First-principles data

formula & space group & case & functional & remark & result & experiment \\
\hline
Ag$_{3}$Al(111) & Pm-3m & - & DFT (r2SCAN) & - & E$_{vac}$ − E$_{F}$ 4.6 eV & - \\
thallium tetrathiophosphate & P-1 & - & hybrid DFT (HSE06) & - & computed minimum direct energy gap 2.70 eV & Tl3PS4 (Pnma): band gap = 2.2 eV (from P K emission and absorption edges, error 0.3 eV, X-ray emission and absorption) \\
mercuric selenide & P4 & - & hybrid DFT (HSE06) & - & computed minimum direct energy gap 2.57 eV & HgSe (F-43m): band gap = 0.0 eV (zero-gap material) \\
YCu$_{2}$BeSi & I4mm & - & DFT-PBE & - & enthalpy of formation -0.4 eV/atom & - \\
tripotassium hexafluorocobaltate & Fm-3m & - & r2SCAN+U & - & enthalpy of formation -2.7 eV/atom & - \\
cuprous sulfide & P-3m1 & - & r2SCAN+rVV10 & - & density 6.15 g/cm³; E$_{hull}$ (compound itself excluded from the hull) 96 meV per atom; cohesive energy of the solid 3.91 eV/atom; density of states at the Fermi energy 0.00 per eV per atom & Cu2S (chalcocite, P21/c): density = 5.8 g/cm³; Cu2S (phase not stated): cohesive energy = 3.55 eV per atom (heats of formation) \\
hexagonal BMn4Y & P6/mmm, no. 191 & - & DFT (r2SCAN) & - & magnetization M 0.8 μB per atom & - \\
NiV2Br6 & P2/m & - & r2SCAN+rVV10 & the magnetic order is undecided & largest atomic magnetic moment 2.46 μ_B; J$_{s}$ 0.00 T; E(lowest non-FM order) − E(FM) -73 meV per magnetic atom & - \\
LiVH$_{2}$ & P4/mmm & spin polarisation off & DFT (r2SCAN) & - & density 3.07 g/cm³; cohesive energy of the solid 2.63 eV/atom; density of states at the Fermi energy 0.50 per eV per atom & - \\
Li$_{2}$EuBO$_{4}$ & I-42m & U: 5, valence: 3 & r2SCAN+U, with Eu³⁺ and U = 5 eV & - & uppermost filled 4f level position calculated with r2SCAN + Hubbard U -4.2 eV; energy position of the first unoccupied 4f state from r²SCAN+U 1.5 eV & - \\
BaFeTeO$_{6}$ & C2 & - & r2SCAN+U & - & enthalpy of formation -1.8 eV/atom & - \\
Pb$_{2}$SnC$_{12}$F$_{6}$ & P1 & - & r2SCAN+rVV10 & - & shear modulus 55 GPa; Young's modulus of elasticity 136 GPa & - \\